Simulation summary

At the PET-OMat-S (machine-learned potential) level, a (100) slab of Y₂MgSe₃ (I4/mmm) (slab thickness = 7.9 Å) shows a surface energy γ of 0.8 J m-2. At the vdW-DF-cx level, a (101̄0)-oriented slab of In₂Rh (thickness ≈ 13 Å, Ga substituted for the outermost In) shows a DOS within ~0.2 eV of EF of 0.473 states/eV per atom.